Simulation summary

aqueous wet-etch step in which water, with help from NH$_3$, breaks the Si-O bond of the low-k OSG model Si(CH$_3$)(OH)$_2$-OSiH$_3$, with 3 extra explicit water molecules and 1 M etchant, via an associative route; ωB97M-V/C-PCM//B3LYP-D4 (remark: this method missed its lab check); maximum Gibbs energy rise from the reactants or any minimum to a later transition state at 25 °C 73.0 kJ mol⁻¹; log10 of the reaction rate per bond in 1/s from the Eyring equation at 25 °C with 1 M etchant 0.0
Ru(0001) with 6.0 Cl/nm² on the terrace, etch step *RuOCl + *Cl → RuOCl2(g) (the Ru is an adatom, and takes Cl from the terrace), A = 1.01 nm² per surface cell; r2SCAN+rVV10 (remark: not checked against measurements; a higher saddle may lie on the way; the saddle may be that of another motion); E$_a$ 0.32 eV; backward barrier from the adsorbed product state 0.31 eV
amorphous InGaZnO4 (cooled at 270 K/ps), Zn atom (bonded to 4 O at 1.93 to 2.09 Å), defect-free, quenched sample 4; r2SCAN meta-GGA (remark: such values missed their lab check; a learned potential made the glass; the sign means little, as η is near 1); zinc-67 quadrupolar coupling C_Q -18.3 MHz; asymmetry parameter of the nuclear quadrupole interaction 0.94
Rh$_2$Si in Pnma, no. 62, (110) facet, outer planes as cut: Rh/Rh/Si/Si at depths of 0.0/0.4/0.6/0.8 Å, axes: 5.5 × 3.9 × 7.4 Å; r2SCAN+rVV10//rev-vdW-DF2 (remark: not checked against measurements); workfunction 4.69 eV
a-Al$_2$O$_3$ slab with 7.2 surface OH per nm², reaction O-[C3H9Si]* + MoO2Cl2 → O-MoOCl2(O[C3H9Si])* at a full inhibitor layer of (diethylamino)trimethylsilane (bound by SiMe3(NEt2) + H* → SiC3H9* + C4H11N; 2.7 per nm²), 1.11 nm² supercell, gas pressure 10 Pa; transition-state theory on rev-vdW-DF2//r2SCAN+rVV10 (remark: not checked against measurements; one patch of a glass that a learned potential made; the product can fall back, so it assumes a further step that takes 1 s; the slab has a lower form; with estimated vibrations); log10 of net reaction events per site per second at 250 °C, disregarding competing reactions -11.0; log10 of net reaction events per site per second at 400 °C, disregarding competing reactions -11.7; log10 of net reaction events per site per second at 550 °C, disregarding competing reactions -12.2
gas-phase reaction Zr(OEt)4 → ZrH(OEt)3 + MeCHO; CCSD(T)//PBE0-D3(BJ) (remark: not checked against measurements); heat of reaction at 298 K (ΔH, negative if exothermic) 230.8 kJ mol⁻¹
I adlayer on δ-Ni$_2$Si (100) with Ni termination, indexed with b < a < c, lateral cell area: 1.05 nm²; r2SCAN+rVV10//rev-vdW-DF2 (remark: not checked against measurements; at best metastable in rev-vdW-DF2; a forced packing, past saturation); adsorbate formation energy averaged over the layer, 8.6 nm⁻², with the chemical potential set by I2(g) -1.11 eV
vacant O site near the interface of the HfO$_2$/SiO$_2$ stack on the (001) face of Si, in HfO$_2$ (amorphous), distance 1.6 Å to the first SiO$_2$–HfO$_2$ boundary, interface 2, site with 3-fold hafnium coordination; HSE06 hybrid DFT (remark: one site in one model; one charge is only metastable; the glass itself may hold the carrier; the defect moves or rebonds away from this site; a lower structure may be missing; this method missed its lab check); +2/+1 CTL with respect to the VBM of Si 1.59 eV; E$_C$ − E$_t$ (+2/+1, Si) -0.46 eV; thermodynamic charge-state transition energy (+2/+1) measured from the valence band top of amorphous SiO$_2$ 5.09 eV; (+2/+1) charge transition level below the CBM of amorphous SiO$_2$ 2.38 eV; thermodynamic charge-state transition energy (+2/+1) measured from the valence band top of amorphous HfO$_2$ 4.78 eV; (+2/+1) charge transition level below the CBM of amorphous HfO$_2$ 0.77 eV
HCl attack on the germanium model cluster Ge(GeH$_3$)(OH)$_2$-GeH$_3$ with Ge–Ge bond rupture in aqueous solution, 3 additional explicit water molecules, 1 M preassociated etchant, direct pathway without an adduct, not the lowest pathway found; ωB97M-V/C-PCM//B3LYP-D4 (remark: this method missed its lab check; ωB97M-V's barriers for Ge and SiGe are far above those from measured etch rates); maximum Gibbs energy rise from the reactants or any minimum to a later transition state at 25 °C 140.7 kJ mol⁻¹
Ge in Fd-3m, no. 227, under uniaxial tension along [110], all other stress components relaxed; r2SCAN meta-GGA; volumetric strain at a tensile strain of 1% 0.6 %; volumetric strain at a tensile strain of 2.5% 1.6 %; volumetric strain at a tensile strain of 5% 3.1 %; volumetric strain at a tensile strain of 7.5% 4.5 %; volumetric strain at a tensile strain of 10% 5.8 %; volumetric strain at a tensile strain of 12.5% 7.1 %
Nb(CH$_3$)$_3$Cl$_2$* on Si-terminated NbSi$_2$(10-12); rev-vdW-DF2; longest Nb-C bond length in the adsorbate 2.67 Å; d(Nb–H) in the adsorbate 2.27 Å; d(C–H) in the adsorbate 1.15 Å; longest Nb-Cl bond length in the adsorbate 2.60 Å
substitutional aluminum defect (Al_In) near the interface of bixbyite In$_2$O$_3$(001) capped with amorphous Al$_2$O$_3$, site in bixbyite In$_2$O$_3$, depth 1.1 Å, origin at interface 1; HISS (remark: one site in one model; the same calculation in HSE06 missed its lab check); ε(+2/+1) relative to the valence band maximum of bixbyite In$_2$O$_3$ 1.17 eV; ε(+1/0) relative to the valence band maximum of bixbyite In$_2$O$_3$ 1.26 eV
adsorbed CH$_2$C(N)NH$_2$ on Ni/Si-terminated NiSi(111); r2SCAN+rVV10//rev-vdW-DF2 (remark: the same calculation in rev-vdW-DF2 missed its lab check); formation energy referenced to gas-phase CH$_4$, NH$_3$ and H$_2$ 1.35 eV
Ni_5/β-Si$_3$N$_4$(0001) (bare surface), minimum-energy piled-up or vertical arrangement; r2SCAN+rVV10 (remark: the surface is metastable, as it has a lower form); r$_{min}$(Ni-Ni) within the cluster 2.29 Å; min. distance to a surface nitrogen atom 1.87 Å; net Bader charge of the cluster 1.21 e; Hirshfeld net spin population N↑ − N↓ of the cluster 5.3 μB; cluster adhesion energy referenced to the unrelaxed gas-phase cluster in its supported shape (positive means bound) 12.50 eV
the gas-phase dissociative ionization e⁻ + SiHF → SiH⁺ + F + 2 e⁻; r2SCAN-D4//ωB97X-D3(BJ) (remark: not checked against measurements); 0 K thermochemical threshold energy 14.26 eV
(Sr, Ta) co-doped rutile TiO$_2$ with 1 Sr and 2 Ta on Ti sites in 8 formula units, most stable of the configurations tested, unstressed, monoclinic Cm, axes as in ideal rutile with a ≤ b; DFT (PBEsol) (remark: not checked against measurements; the cell is polar, so this may be a frozen ferroelectric's response; undoped rutile TiO2 comes out much too soft; includes local shifts around the defects); ionic polarization calculated from formal charges 16.0 μC/cm²
ScCu$_2$ in I4/mmm, no. 139, J ∥ [010] on (101), single crystal, Fuchs-Sondheimer-type diffuse surfaces with p = 0; r2SCAN + a Boltzmann size-effect model (remark: not checked against measurements; its bulk resistivity comes from a calculation that missed its lab check); 295 K resistivity of a 5 nm-thick film 21.3 μΩ·cm; 295 K resistivity of a 10 nm-thick film 16.6 μΩ·cm; 295 K resistivity of a 20 nm-thick film 14.1 μΩ·cm
gas-phase reaction WCl5 + SiH3NHSiH3 → W(N(SiH3)2)Cl4 + HCl, second reactant: a molecular model of an imide bridge; surface modeled: silicon nitride; r2SCAN-D4//ωB97X-D3(BJ) (ωB97X-V for some structures) (remark: not checked against measurements; strong spin-orbit coupling is left out); enthalpic barrier at 298 K from infinitely separated reactants along the doublet reaction path 18.9 kJ mol⁻¹
gas-phase reaction SbF3 + H2O → SbF2(OH) + HF; PBE0-D3(BJ); absolute value of the TS imaginary frequency 534 cm-1; length of the O-H bond being cleaved at the first-order saddle point 1.138 Å; length of the Sb-F bond being cleaved at the first-order saddle point 2.256 Å; transition-state F-H bond length (bond being formed) 1.220 Å; transition-state Sb-O bond length (bond being formed) 2.090 Å
amorphous InZnO_x (In/Zn = 1/2), O atom (bonded to 1 In and 3 Zn; 3.89 Å from the defect) at an O vacancy (charge +2; the missing O was bonded to 3 In and 2 Zn; nearest metals Zn at 2.2 Å, In at 2.4 Å, In at 2.4 Å, Zn at 2.4 Å and In at 2.6 Å); r2SCAN meta-GGA (remark: such values missed their lab check; a learned potential made the glass); C_Q(¹⁷O) -3.03 MHz; asymmetry parameter of the nuclear quadrupole interaction 0.09
amorphous MoO3 with 4.1 OH per nm² (a model of molybdenum's native oxide), reaction AcOH → OAc* + H* (by O-H scission; AcOH = acetic acid), 1.46 nm² cell; rev-vdW-DF2//r2SCAN+rVV10 (remark: r2SCAN+rVV10 missed its lab check on barriers; a lower path may exist; one patch of a glass that a learned potential made); activation barrier from the adsorbed state 0.68 eV; E$_{TS}$ relative to the separated reactants -0.35 eV
Mo in Im-3m, interstitial C, under 1 bar each of CH4 and H2, if no compound forms; r2SCAN meta-GGA (remark: this method missed its lab check on heats of solution); log₁₀ c$_{eq}$ (dissolved C atoms per host atom, T = 100 °C) -26.4; log₁₀ c$_{eq}$ (dissolved C atoms per host atom, T = 400 °C) -12.1; log₁₀ c$_{eq}$ (dissolved C atoms per host atom, T = 800 °C) -5.3
gaseous GaMe(NH2)2, name: diamido(methyl)gallium; CCSD(T)//ωB97X-D3(BJ) (remark: not checked against measurements; the ion is at best metastable); adiabatic electron affinity E$_{ea}$ -0.29 eV; vertical detachment energy of the anion 0.35 eV
amorphous-phase Ta$_2$O$_5$, one Ar atom, saddle point at a single cell's diffusion bottleneck, in an Ta5O5 ring, centered 1.99 Å from the closest atom of the guest-free glass, closest contact d(Ar–O) = 2.47 Å; r2SCAN+rVV10 (remark: a learned potential made the glass; bonds of the glass change); Ar Bader charge -0.03 e; maximum atomic displacement of the glass 0.61 Å; strain energy E$_{strain}$ of the host glass 1.62 eV
the aqueous cleavage of the Si-Si bond of SiH2(OH)-Si(SiH3)(GeH3)2 (a cluster model of SiGe) by OH⁻, 3 further explicit waters, etchant at 1 mol/L, direct path with no adduct; ωB97M-V/SMD//B3LYP-D4 (remark: this method missed its lab check; the change with temperature is unreliable); maximum Gibbs energy rise from the reactants or any minimum to a later transition state at 80 °C 72.3 kJ mol⁻¹; log10 of the reaction rate per bond in 1/s from the Eyring equation at 80 °C with 1 M etchant 2.2
MoP in P-6m2, no. 187, free-standing [2-1-10] nanowire (d = 1.21 nm), 26 atoms per unit cell, composition Mo$_{13}$P$_{13}$; PBEsol on rescaled r2SCAN geometries (remark: functionals differ widely on its moments); g(E$_F$), electronic density of states per atom at the Fermi level 0.953 states/(eV atom)
amorphous In-Ga-Zn oxide (In:Ga:Zn = 1:1:4), Zn atom (neighbours O at 1.92, 1.99, 2.06 and 2.16 Å; nearest metal Ga at 2.88 Å; 2.24 Å from the defect) at an O vacancy (charge +2; the missing O was bonded to 1 Ga and 3 Zn; nearest metals Zn at 2.2 Å, Zn at 2.4 Å, Ga at 2.4 Å, Zn at 2.6 Å and Ga at 3.1 Å); LAK on r2SCAN geometries (remark: such values missed their lab check; a learned potential made the glass); zinc-67 quadrupolar coupling C_Q 50.9 MHz; asymmetry parameter of the nuclear quadrupole interaction 0.43
gas-phase reaction [B(SiH3)3]2 → 2 B(SiH3)3; a collision-limit estimate on r2SCAN-D4//PBE0-D3(BJ) (remark: not checked against measurements); log10 of the upper-bound first-order rate constant (s⁻¹) in the high-pressure limit at 200 °C -3.8; log10 of the upper-bound first-order rate constant (s⁻¹) in the high-pressure limit at 300 °C 0.6; log10 of the upper-bound first-order rate constant (s⁻¹) in the high-pressure limit at 400 °C 3.6
amorphous Si$_2$N$_2$O functionalized with NH$_2$ at 1.7/nm², OH at 3.4/nm² and NH at 3.4/nm², reaction O-H* + MoCl5 → O-MoCl4* + HCl at a full inhibitor layer of (dimethylamino)trimethylsilane (bound by SiMe3(NMe2) + H* → SiC3H9* + C2H7N; 2.5 per nm²), 1.18 nm² supercell, gas pressure 10 Pa; transition-state theory on r2SCAN+rVV10 (remark: not checked against measurements; its edge-sharing tetrahedra may be unusually reactive; one patch of a glass that a learned potential made; the slab has a lower form; with estimated vibrations); log10 of the frequency factor for reaction of the adsorbed molecule in s⁻¹ at 400 °C 12.4; log10 of the first-order rate constant for reaction of the adsorbed species, in s⁻¹, at 400 °C -4.8
amorphous In-Ga-Zn oxide (In:Ga:Zn = 2:1:2), In atom (bonded to 6 O; 3.56 Å from the defect) at interstitial H (charge -1; as H on metal; nearest metals Ga at 1.6 Å, Ga at 2.1 Å, Zn at 2.9 Å, Ga at 3.2 Å and Ga at 3.2 Å); LAK on r2SCAN geometries (remark: such values missed their lab check, which had only other elements; a learned potential made the glass; usually not the lowest form at this charge; the sign means little, as η is near 1); quadrupole coupling constant C_Q of ¹¹⁵In 199 MHz
amorphous In-Ga-Zn-O (In:Ga:Zn = 2:1:1), O atom (bonded to 3 In and 1 Zn at 2.06 to 2.22 Å), quenched sample no. 7, free of defects; HSE06 on r2SCAN geometries (remark: such values missed their lab check; a learned potential made the glass); C_Q(¹⁷O) 3.03 MHz
defect complex of an oxygen vacancy and an added fluorine atom near the a-HfO$_2$/a-InGa$_3$Zn$_2$O$_8$ heterointerface, depth in a-HfO$_2$ = 2.0 Å, relative to interface 1; HISS (remark: one site in one model; includes a wider rearrangement of the stack; a lower structure may be missing; not checked against measurements); binding energy E$_b$ referenced to an isolated F atom, positive for a bound state, for the Fermi level at the valence band maximum of amorphous InGa$_3$Zn$_2$O$_8$ 0.77 eV; F binding energy with E$_F$ at midgap of a-InGa$_3$Zn$_2$O$_8$ (free-atom reference, positive = bound) 2.67 eV; E$_{bind}$ of F (isolated-atom reference, positive = stable against loss of the atom), E$_F$ at the amorphous InGa$_3$Zn$_2$O$_8$ CBM 4.58 eV